Within HSE06, Ba₂AgLiTe₂F₂ [P-4m2, #115] (shear strain of +6.75% between the [001] and [100] directions) is found to have a calculated direct band gap of 2.908 eV, an E_strain of 9.502 meV/atom and a shearing stress (τ) of 1.796 GPa.

Within r2SCAN+rVV10, C₆H₉N₅Pd [P-1, #2] (at 4 GPa) is found to have a calculated Eg of 3.06 eV.

Within WC, Ti₃Pt₄ [I4/mmm, #139] is found to have a density of states N(E) averaged over approximately EF ± 0.2 eV of 0.753 states/eV per atom.

Within SCAN, Ba5Bi2OS [P4/mmm] is found to have an effective mass of electrons of 0.23 m0.